[r²SCAN+rVV10//rev-vdW-DF2] Mo(CH2CHCHCH2)* + O* → Mo* + CH2CHCH(CH2)O* on Mo(110) (remark: this method puts whole depositions too far uphill): ΔE of reaction with adsorbates at infinite separation = 2.02 eV
[r2SCAN] fcc-Rh(111)/rs-HfN(001)/fcc-Rh(111) with a 4-atomic-layer HfN film, written from the bottom layer up, lattice-matched with 5:3:5 surface cells, strains up to 1.9%, close-packed rows misoriented by 14° at the lower interface and 14° at the upper, upper lead a twin of the lower (remark: an idealized interface): interlayer distance from the underlying Rh to the HfN = 2.59 Å, smallest rhodium-nitrogen distance between the lower Rh and the HfN = 3.09 Å, smallest rhodium-hafnium distance between the lower Rh and the HfN = 2.58 Å
[RPBE//rev-vdW-DF2] IrF2* → IrF* + F* on Ir(111): forward activation barrier from the adsorbed reactant = 0.22 eV
[r2SCAN] amorphous multicomponent oxide with In, Ga and Zn cations in a mole ratio of 1:4:1, Ga atom (bonded to 5 O; 2.55 Å from the defect) at an O vacancy holding two H (charge +2; as one H on metal and a hydroxyl; the missing O was bonded to 3 Ga; nearest metals Ga at 1.8 Å, Ga at 2.4 Å, Ga at 2.8 Å, Ga at 2.9 Å and Ga at 3.1 Å) (remark: not checked against measurements; a learned potential made the glass; without the cell's charged background, about 0.2 eV higher per unit of positive charge; with the core hole its sign may differ): initial-state Ga 1s core-level binding energy shift relative to the Ga average in the defect-free film = 0.23 eV, initial-state contribution to the Ga 1s binding energy shift, referenced to the same atom with no defect present = 0.07 eV
[B2GP-PLYP-D3(BJ)//ωB97X-D3(BJ)] gaseous YCl3(OH2), name: aquatrichloroyttrium (remark: not checked against measurements): ionisation energy (vertical) = 11.13 eV, adiabatic ionization energy (AIE) = 10.02 eV, VEA = 0.52 eV, adiabatic electron affinity (EA_a) = 0.77 eV, vertical photodetachment energy of the anion = 1.44 eV
[r²SCAN+rVV10//rev-vdW-DF2] CHNH2* → CNH2* + H* on Ru(10-11) (remark: not checked against measurements): ΔE of reaction with adsorbates at infinite separation = -0.76 eV
[LAK on r²SCAN geometries] melt-quenched amorphous InGaZnO4 (quench rate 270 K/ps), O atom (bonded to 3 In; 3.69 Å from the defect) at an O vacancy holding one H (charge -1; as H on metal; the missing O was bonded to 1 In, 1 Ga and 2 Zn; nearest metals Zn at 1.7 Å, Zn at 1.8 Å, Ga at 1.8 Å, In at 2.6 Å and Zn at 3.3 Å) (remark: such values missed their lab check; a learned potential made the glass; it may ionize in a larger cell; metals trap two of the electrons, and in HSE06 such forms are almost never as stable as charge +1): oxygen-17 quadrupolar coupling C_Q = 4.33 MHz
[r²SCAN+rVV10] a free-standing (001) film of 6 cation layers cut from polar orthorhombic (Pca21) HfO2, polar axis c, at +3% biaxial strain, with 1 × (OH⁻ added on the positive face and H⁺ added on the negative face) per 28 Å² cell (remark: the same calculation in HSE06 missed its lab check; sensitive to the arrangement of H; the k-mesh can miss a band edge): IP (bulk VBM, P⁺ surface) = 6.91 eV, bulk-referenced ionization potential of the negatively polarized surface = 6.37 eV
[scalar-relativistic r²SCAN] Mn + Pd system (two neutral atoms in free space), for the lowest state found, signed by the polarity of the palladium end: dipole moment at a separation of 1.2 Å = 0.06 D, dipole moment at a separation of 1.3 Å = -0.04 D, dipole moment at a separation of 1.4 Å = -0.63 D, dipole moment at a separation of 1.5 Å = -0.90 D, dipole moment at a separation of 1.6 Å = -0.92 D, dipole moment at a separation of 1.8 Å = -0.76 D
[r2SCAN] single N-for-O substitution in an amorphous oxide with cation composition In:Ga:Zn = 2:3:1, on a fourfold-coordinated O site with Ga (1.87, 2.04 Å) and In (2.26, 2.41 Å) neighbors in the defect-free host (remark: a learned potential made the glass; not checked against measurements, and a related check on crystals missed; a single hole may be bound too weakly; one site in one model; may include the glass's own relaxation): E_CBM - E(+/0) = 1.20 eV, E_CBM - E(0/-) = 0.92 eV, E(+/0) - E_VBM = 0.36 eV, E(0/-) - E_VBM = 0.64 eV
[DD-r²SCAN] β-Si3N4 (space group P63/m), arsenic at the nitrogen position, 3-fold Si-coordinated N site, mean distance 1.74 Å, total magnetic moment 0 μB for q = 0 and 1 μB for q = -1 (remark: one charge is never the lowest (negative U); from an extrapolated curve; such values missed their lab check): relaxation energy in charge state -1, from the equilibrium geometry of charge state 0 = 1.79 eV, SHR in charge state -1, from the geometry of charge state 0 = 35
[B3LYP-D4/C-PCM] first transition state in the aqueous cleavage of the Si-Si bond of Si(SiH3)(PH2)(OH)-SiH3 (a cluster model of silicon with phosphorus) by HF, 3 further explicit waters, etchant at 1 mol/L, associative path; at this point: Si-F forms and 2 H transfers: Si–Si_LG distance (LG: leaving group) = 2.353 Å, modulus of the imaginary frequency ωi = 448 cm⁻¹, length of the forming Si–F bond = 1.948 Å, angle between the forming bond and the leaving-group bond = 89 deg
[PBEsol] tetragonal (P42/nmc) ZrO2 doped with 12.5 at.% Ce (cation basis), in-plane lattice fixed to the polar phase's (111) plane at -2% biaxial strain, most stable orientation of this phase, one Zr28Ce4O64 special quasirandom structure (remark: the same calculation in r2SCAN+rVV10 missed its lab check): direction-averaged clamped-strain static permittivity = 47.0, static permittivity normal to the film at fixed strain, with its fourfold axis at about 55° to the film's normal = 62.8, lowest principal static κ at fixed strain = 22.4, middle principal static relative permittivity at fixed strain = 40.8, maximum principal static dielectric constant, strain-clamped = 77.6
[r2SCAN] Si2N2O (space group Cmc21), Al on Si's site next to a vacancy of O, charge +1 (remark: such values missed their lab check; the frozen core may make Si's shifts 10 to 20% too large): initial-state Si 2p BE shift vs. pristine bulk (one atom, 3.9 Å from defect center) = 0.85 eV, initial-state chemical shift of the Si 2p binding energy with respect to the defect-free host, averaged over 2 atoms located 4.7 Å from the center of the defect = 0.86 eV, initial-state Si 2p BE shift vs. pristine bulk (one atom, 4.9 Å from defect center) = 0.83 eV
[RPBE + transition-state theory with r²SCAN vibrations] W5Si3 (space group I4/mcm), off-stoichiometric, +0.2 at.% W (remark: the same calculation in r2SCAN missed its lab check on diffusion in compounds; leaves out a mechanism that could be faster; a lower path may exist): Ea of the formula-unit net-transport diffusivity (not tracer) at 300 °C, ∥ c = 3.21 eV, log10 Dc of whole formula units (Dc in cm²/s, net transport along c, not tracer) at 100 °C = -43.8, log10 Dc of whole formula units (Dc in cm²/s, net transport along c, not tracer) at 300 °C = -28.7, log10 Dc of whole formula units (Dc in cm²/s, net transport along c, not tracer) at 400 °C = -24.5
[rev-vdW-DF2] Ta(NH)Br(a) + H(a) → Ta(NH)(a) + HBr(a) on an ε-TaN(10-11) slab terminated by N atoms (remark: this method puts whole depositions too far uphill): ΔE of reaction with adsorbates at infinite separation = 2.90 eV
[PBE0-D3(BJ)//ωB97X-D3(BJ)] F⁻ production by DEA to gas-phase IrO2F2 with IrO2F as the neutral fragment (remark: not checked against measurements): thermochemical onset at 0 K = -1.02 eV
[binary-encounter-Bethe (BEB) theory on Hartree-Fock orbitals with an ωB97M-V threshold] gaseous CF3O, name: trifluoromethoxy radical (remark: not checked against measurements): Maxwellian-averaged ionization rate coefficient at an electron temperature of 2 eV = 5.5e-18 m³/s, Maxwellian-averaged ionization rate coefficient at an electron temperature of 3 eV = 1.1e-16 m³/s, Maxwellian-averaged ionization rate coefficient at an electron temperature of 5 eV = 1.6e-15 m³/s, Maxwellian-averaged ionization rate coefficient at an electron temperature of 10 eV = 1.6e-14 m³/s
[transition-state theory on HSE06-D3(BJ)//r²SCAN+rVV10] native oxide of Co metal (wurtzite CoO(0001) model, 5.7 bridging OH groups per nm²), reaction O-H* + HfCl4 → O-HfCl3* + HCl, 1.40 nm² supercell, gas pressure 10 Pa (remark: r2SCAN+rVV10 missed its lab check on sticking probabilities; includes a rearrangement of the surface; other bonds change too; the products lie above the transition state; the saddle covers only an earlier part of the step; the saddle covers only part of the step; with estimated vibrations): log10 of the site-normalised net rate (s⁻¹) at 150 °C, parallel reactions not considered = 0.8, log10 of the site-normalised net rate (s⁻¹) at 250 °C, parallel reactions not considered = 3.3, log10 of the site-normalised net rate (s⁻¹) at 350 °C, parallel reactions not considered = 4.0, log10 of the site-normalised net rate (s⁻¹) at 450 °C, parallel reactions not considered = 4.0
[LAK on r²SCAN geometries] amorphous In-Ga-Zn oxide (In:Ga:Zn = 3:1:1), In atom (bonded to 5 O and 1 H; to 5 O without the defect; 1.99 Å from the defect) at an O vacancy holding two H (charge +2; as one H on metal and a hydroxyl; the missing O was bonded to 3 In; nearest metals In at 1.8 Å, In at 2.5 Å, In at 2.7 Å, Zn at 3.3 Å and In at 3.5 Å) (remark: such values missed their lab check, which had only other elements; a learned potential made the glass): C_Q (e²qQ/h) of ¹¹⁵In = 201 MHz
[PBEsol on rescaled r²SCAN geometries] CoSi (space group P213), free-standing 0.66 nm thick (100) film, 12 atomic layers, both faces Co/Si-terminated and cut 1.32 Å above the next Co/Si layer (remark: this method missed its lab check on elements' work functions): work function = 4.72 eV
[rev-vdW-DF2] bare (100) surface of TiN, ordered monolayer of the phosphonic acid C12H11O3P (R-PO(OH)2 → RPO3H* + ½ H2, R = biphenyl-4-yl), 3.2 molecules/nm², 2 per cell (remark: not checked against measurements): average reaction energy per adsorbate (uncoated surface and gas as reference, negative = favourable) = -3.56 eV, monolayer formation energy per unit area from the uncoated surface and the gas (negative if favourable) = -11.4 eV/nm², work function of the bare surface = 3.19 eV
[ωB97M-V//ωB97X-D3(BJ)] gas-phase dissociation of the weakly bound complex NHCl2⁻ into NHCl and Cl⁻ (remark: not checked against measurements): fragmentation energy at 0 K = 0.70 eV
[r²SCAN+rVV10] amorphous SiO2 of ordinary density, built by bond switching, one He atom, at one cell's lowest site, centred 3.21 Å from the nearest atom of the undisturbed glass, closest contact He to O 3.21 Å (remark: not checked against measurements; the glass is a bond-switching model): binding energy of the dissolved species in the host (free gas as zero, negative if bound) = -0.04 eV, change in zero-point energy on dissolution = 0.01 eV
[ωB97M-V/C-PCM//B3LYP-D4] aqueous oxidation of the Si-H bond of Si(OH)-H on an edge of a ten-atom cage cut from silicon and capped with H, as on a (100) face (a cluster model of silicon) by peracetic acid, stepwise oxidative pathway, 1 M etchant, 3 added explicit waters (remark: this method missed its lab check; the change with temperature is unreliable): log10 of the pseudo-first-order Eyring rate constant per bond in s⁻¹ at 80 °C and 1 mol/L etchant = -5.0
[ωB97M(2)//PBE0-D3(BJ)] gaseous MoCl5, 10 Pa in 100 Pa of N2 (remark: not checked against measurements; a ground state's spin is unsure): log₁₀ of the equilibrium monomer fraction on a formula-unit basis at 100 °C = 0.0, log₁₀ of the equilibrium monomer fraction on a formula-unit basis at 200 °C = 0.0, log₁₀ of the equilibrium monomer fraction on a formula-unit basis at 300 °C = 0.0, log₁₀ of the equilibrium monomer fraction on a formula-unit basis at 400 °C = 0.0
[harmonic transition-state theory on r²SCAN+rVV10//rev-vdW-DF2] H2O2* dissociation to 2 OH* on Cu(111) (remark: the same calculation in rev-vdW-DF2 missed its lab check on barriers): lg(k_fwd/s⁻¹) at 200 °C = 12.1, lg(k_fwd/s⁻¹) at 300 °C = 12.2, lg(k_fwd/s⁻¹) at 400 °C = 12.3, log10 kb (s⁻¹ per site, unit coverages) at 300 °C = -19.8, log10 of the reactive sticking coefficient at 300 °C = 0.0
[r²SCAN+rVV10] amorphous hydrogenated silicon carbonitride (a-SiCN:H) containing 39 at.% hydrogen (Si36N22C28H54 model), one Kr atom, lowest-energy site in one cell, centered 2.17 Å from the nearest atom of the pristine glass, shortest contact Kr–H 2.80 Å (remark: not checked against measurements; the glass is a bond-switching model): binding energy of the dissolved species in the host (free gas as zero, negative if bound) = -0.13 eV, change in zero-point energy on dissolution = 0.01 eV
[r2SCAN] Si (space group Fd-3m), cleavage through a sheet of interstitial H in the (111) plane, 1.95 H per nm² or 1 per 4 primitive cells of the plane, neutral cell, cut between atomic planes 2.36 Å apart, with H in the crystal before cleaving (remark: may be of another magnetic state): Bader charge on H = -0.69 e, shortest H-Si interatomic distance = 1.628 Å, length increase ΔL perpendicular to the sheet = 0.13 Å
[ωB97M-V//ωB97X-D3(BJ)] gaseous PdS, name: palladium monosulfide: S(3p) character of the attached electron's orbital at the anion's equilibrium geometry = 70 %, Pd(4d) character of the attached electron's orbital at the anion's equilibrium geometry = 27 %, RMS orbital radius of the additional electron in the relaxed negative ion = 1.8 Å
[DLPNO-CCSD(T)/CBS//B3LYP-D4 plus ωB97M-V/SMD solvation with no outer waters] ligand-exchange equilibrium [B(OH)3] + HF ⇌ [BF(OH)2] + H2O in water (remark: not checked against measurements, and ωB97M-V/SMD's mean absolute error on binding constants is 8.1 log units): log10 equilibrium constant (25 °C) = 2.6
[transition-state theory on r²SCAN+rVV10] amorphous Al2O3 with 7.2 OH per 100 Å² of surface, reaction Mo(cht)(CO)3 → Mo(cht)(CO)2* + CO (Mo(cht)(CO)3 = tricarbonyl(cycloheptatriene)molybdenum) at a full inhibitor layer of acetic acid (bound by AcOH + OH* → C2H3O2* + H2O; 5.4 per nm²), 1.11 nm² supercell, gas pressure 10 Pa (remark: not checked against measurements; a surface atom is drawn up, over an unknown barrier; from a constrained structure, not a true saddle; one patch of a glass that a learned potential made; the reference layer relaxed to a lower form; the slab has a lower form; with estimated vibrations): log10 of the attempt frequency for reaction from the adsorbed state in s⁻¹ at 250 °C = 11.8, log10 of the rate constant from the adsorbed state in s⁻¹ at 250 °C = -23.8